{"compound": "Hg6Se4TeS", "space_group": "Cm", "method": "AM05", "remark": "doubtful: it includes the strain energy of another functional's geometry", "enthalpy of mixing ΔH_mix from the P3m1 end members Hg₃Se₂Te and Hg₃Se₂S [meV per atom]": 0.869}